Calculated properties

Q: What does r2SCAN give for Al substituting for Mg in Mg2NiCu3 (R-3m) (1 in 8)?
A: The length of lattice vector a is 4.829 Å, the lattice parameter c is 12.07 Å, the average distance from the impurity site to the 16 nearest atoms is 2.858 Å and the relative change in volume per atom is -1.140 %.

Task: estimate the r2SCAN result for silicon at the aluminum position (site 2 of 3) in orthorhombic Al6Mn (Si doping level: 2.78%).
Answer: length of lattice vector a 7.468 Å, cell parameter along the b axis 6.385 Å, lattice parameter c 8.728 Å, average distance from the impurity site to the 11 nearest atoms 2.718 Å and relative change in volume per atom -0.586 %